At the r2SCAN+D3(BJ) level, C18H16N4O2 [P-1] (at 2 GPa) (remark: doubtful) shows a direction-averaged hole mass mh (harmonic mean) of 3.442 m₀.

At the rev-vdW-DF2 level, As2 Br2 O1 Se1 [Pm] shows a direction-averaged hole mass mh (harmonic mean) of 1.220 m₀.

At the r²SCAN level, La3CuPbSe7 (lanthanum copper lead selenide) [P63] shows a direction-averaged hole mass mh (harmonic mean) of 0.967 m₀.

According to rev-vdW-DF2, Br1 Lu1 O1 [Pmmn] (on the lattice of ScOBr) has a direction-averaged hole mass mh (harmonic mean) of 0.684 m₀.

At the PBEsol level, wolframite InTaO4 [P2/c] (+1% biaxial strain in the (001) plane, other dimensions held) shows a direction-averaged hole mass mh (harmonic mean) of 2.017 m₀, an energy difference ΔE with respect to the unstrained lattice of 2.645 meV per atom and an average in-plane stress (tensile positive) of 3.879 GPa.

At the r²SCAN level, Cs2 O8 Sr1 Te2 [R-3m] (remark: doubtful) shows a direction-averaged hole mass mh (harmonic mean) of 8.586 m₀.

At the AM05 level, Hg2 S6 Se1 Te1 Zn6 [Imm2] shows a direction-averaged hole mass mh (harmonic mean) of 0.254 m₀.

At the rVV10 level, C10H15N3O8 [P1] (at 4 GPa) (remark: doubtful) shows a direction-averaged hole mass mh (harmonic mean) of 5.526 m₀.

According to PBEsol, ScGa2AlN4 (scandium gallium aluminum nitride) [Pm] (at 4 GPa) (remark: doubtful) has a direction-averaged hole mass mh (harmonic mean) of 1.146 m₀.

At the BEEF-vdW level, PbMnZnF6 [P312] (remark: doubtful) shows a direction-averaged hole mass mh (harmonic mean) of 5.156 m₀.

According to HSE06, LiLu2NbO6 (lithium lutetium niobium oxide) [P21/c] (remark: doubtful) has a direction-averaged hole mass mh (harmonic mean) of 3.125 m₀.

According to PBEsol, TlZn2I5 (thallium zinc iodide) [C2] (on the lattice of CsZn2I5) has a direction-averaged hole mass mh (harmonic mean) of 1.899 m₀.

At the r2SCAN+D3(BJ)-ATM level, C6Cl6 [P21/c] (+1% biaxial strain in the (100) plane, other dimensions held) shows a direction-averaged hole mass mh (harmonic mean) of 3.176 m₀, an energy difference ΔE with respect to the unstrained lattice of 0.223 meV per atom and an average in-plane stress (tensile positive) of 0.203 GPa.

At the rSCAN level, BaSrPb4O6 (barium strontium lead oxide) [Amm2] (on the lattice of BaSrSn4O6) shows a direction-averaged hole mass mh (harmonic mean) of 0.638 m₀.

At the PBEsol+D3(BJ) level, C2 Cl1 N1 O1 [P-1] (at 0.5 GPa) (remark: doubtful) shows a direction-averaged hole mass mh (harmonic mean) of 3.432 m₀.

At the r²SCAN level, Hf1 N1 O2 Y1 [I212121] (at 10 GPa) shows a direction-averaged hole mass mh (harmonic mean) of 1.030 m₀.

At the MS2 level, Ag1 Cu1 Ga2 S3 Te1 [Cm] (remark: doubtful) shows a direction-averaged hole mass mh (harmonic mean) of 0.296 m₀.

At the r²SCAN level, ordered Si0.5Ge0.5S2 [P1] (remark: doubtful) shows a direction-averaged hole mass mh (harmonic mean) of 1.232 m₀.

At the N12 level, C4H6N4O3S2 [P-1] (at 2 GPa) (remark: doubtful) shows a direction-averaged hole mass mh (harmonic mean) of 5.476 m₀.

According to mBJ, brookite TiO2 [Pbca] has a direction-averaged hole mass mh (harmonic mean) of 1.855 m₀. As measured, TiO2 (anatase, I41/amd) has a hole mass of 0.8 m_e.

At the AK13 level, Ge1 O4 Zr1 [P4/nbm] (+1% biaxial strain in the (001) plane) (remark: doubtful) shows a direction-averaged hole mass mh (harmonic mean) of 2.662 m₀.

At the TPSS level, B1 In1 O3 [R-3c] (on the lattice of FeBO3) shows a direction-averaged hole mass mh (harmonic mean) of 1.318 m₀.

According to PBEsol, Ca2Ti2SnO8 (calcium titanium tin oxide) [C2/m] (-3% uniaxial strain along [001]) (remark: doubtful) has a direction-averaged hole mass mh (harmonic mean) of 2.624 m₀.

According to GLLB-SC, MgZn5Se6 [P3m1] has a direction-averaged hole mass mh (harmonic mean) of 0.377 m₀.

At the r²SCAN level, GaAl2N3 (gallium aluminum nitride) [Amm2] (on the lattice of InAl2N3) shows a direction-averaged hole mass mh (harmonic mean) of 0.405 m₀.

According to LDA, Cd1 Li2 S2 Se2 Si1 [Pm] has a direction-averaged hole mass mh (harmonic mean) of 0.807 m₀.

At the LDA level, Tl4F3Br [Pmmm] shows a direction-averaged hole mass mh (harmonic mean) of 0.373 m₀.

At the SG4 level, the Cs-Ca-Bi compound CsCaBi [P4/nmm] (at 3 GPa) (remark: doubtful) shows a direction-averaged hole mass mh (harmonic mean) of 1.200 m₀.

At the PBEsol level, Ba2HfZrF12 (barium hafnium zirconium fluoride) [C222] (+0.5% biaxial strain in the (100) plane) (remark: doubtful) shows a direction-averaged hole mass mh (harmonic mean) of 1.768 m₀.

According to r2SCAN+D3(BJ), C6H4Br2O2Se [Pc] (remark: doubtful) has a direction-averaged hole mass mh (harmonic mean) of 5.093 m₀.

According to r2SCAN+D3(BJ), C2H12Ga2N2 [P21/c] (at 2 GPa) (remark: doubtful) has a direction-averaged hole mass mh (harmonic mean) of 2.135 m₀.

According to r²SCAN, AgSc2AlO5 (silver scandium aluminum oxide) [P3m1] has a direction-averaged hole mass mh (harmonic mean) of 1.629 m₀.